DFT results

| compound | symmetry | case | theory | frequency of the lowest Γ-point optical mode (negative values denote imaginary frequencies) [cm^-1] |
|---|---|---|---|---|
| ZnCd2S2Se | P3m1, #156 | - | LDA | 31.95 |
| CuAlTi2O6 | R3 | -2.25% biaxial strain in the (0001) plane | PBEsol | 109.3 |